Simulation summary

Formula	Space group	Theory	Result
W2TcAlSi5	I4mm	DFT-r2SCAN	net spin moment 0.00 μB/atom
NaLiAs$_2$Te$_4$	No. 166	DFT-r2SCAN	high-frequency dielectric constant ε$_∞$ 18.32
Ga$_6$Ge$_2$SiS$_3$	No. 122	DFT-r2SCAN	V/N 21.9 Å³/atom
BaPb$_4$Se$_5$	No. 139	r2SCAN+rVV10	hole effective mass in the heaviest direction 0.55 m_0; vertical energy spacing from the valence band edge to the next band below 0.25 eV; minimum interband spacing to the next-higher band over near-edge electron states 0.01 eV; smallest separation ΔE$_{min}$ to the next band for near-edge hole states 0.10 eV; larger of the average electron and hole effective masses 0.27 m_0
Mg$_5$TaO$_3$N$_3$	No. 1	DFT-r2SCAN	V/N 9.8 Å³/atom
LiRh$_3$	No. 187	DFT-r2SCAN	V/N 13.6 Å³/atom
CaGa$_2$Ge$_2$O$_8$	No. 2	DFT-r2SCAN	CBM effective mass 0.36 m_0
Ruddlesden-Popper Sr2TiO4	I4/mmm	DFT-HSE06	net spin moment 0.00 μB/atom